DFT results

| formula | space group | case | method | remark | E_vac − EF [eV] |
|---|---|---|---|---|---|
| β-PbO2 | P42/mnm | (001) surface, 8.5 Å film | optPBE-vdW | doubtful | 6.7 |
| Ti4Fe5Ga(101) surface | P4/mmm | t_film = 5.7 Å | GGA-PBEsol | - | 3.8 |